Calculated properties

As measured, unstrained Bi2Te3 (tetradymite, R-3m) has an electron mass of 0.58 m_e (density-of-states). mBEEF gives Bi2Te3 [P-3m1] (-2% biaxial strain in the (0001) plane) a mean electron mass of 0.13 m_e.
r²SCAN+rVV10 gives PtSeTe [C2/m] a calculated band gap of 0.0 eV.
Experiment gives Ar (solid, Fm-3m) an electron mass of 0.45 m_e (from Wannier series of methyl iodide impurity, impurity absorption spectra). TASK gives bcc Ar a mean electron mass of 0.61 m_e.
TM predicts that Ni4Sn [R-3m] has a density of states within about 0.2 eV of the Fermi level of 1.173 states/eV per atom, a spin polarisation near the Fermi level of -60.76 % and a largest spin moment on one atom of 0.728 μB.
PBE0 gives CSe2 [Pbcn] (under 4 GPa pressure) (remark: doubtful: it includes the strain energy of another functional's geometry) an enthalpy relative to the P42/mnm structure of -18.24 meV/atom.
GGA-PBEsol gives CaCo3CuB [P6/mmm] (-1.5% biaxial strain in the (0001) plane) a strain normal to the (0001) plane of 1.282 %.
r²SCAN gives ordered Ba0.5Sr0.5TeO4 [P-3m1] (remark: doubtful) a hole mass (harmonic mean over directions) of 6.998 m_e.
HISS gives TaWAs2 [Imm2] a volume of 16 Å³/atom.
SevenNet-l3i5+D3(BJ) (machine-learned potential) predicts that Ba3Mg2Cu2Bi4 [P-3m1] has an energy of formation of -0.6 eV/atom.
r²SCAN predicts that KLaNbTiO6 [F-43m] has a density of states within about 0.2 eV of the Fermi level of 0.222 states/eV per atom.
HSE12 predicts that ordered Hf0.5Zr1.5MoSi2 [Amm2] (-1% equibiaxial strain in (001)) has a calculated band gap of 0.0 eV.
PET-OMAD-S (machine-learned potential) gives Ca2V2Ni11Pd [I4/mmm] a volume of 12 Å³/atom.
rVV10 gives Lu2Br5 [P21/m] (-3% [010] uniaxial strain) an energy relative to the unstrained cell of 4.650 meV/atom and a uniaxial stress, positive in tension of -1.803 GPa.
r²SCAN predicts that WCoNi2 [I4/mmm] has an energy of formation of 0.0 eV/atom.
HSE predicts that Pb2Sn2HgS5 [Cm] (+1.5% biaxial strain in the (001) plane, other dimensions held) has a calculated band gap of 1.0 eV.
MACE-MPA-0 (machine-learned potential) predicts that CoAg2 [I4/mmm] has a volume of 16 Å³/atom.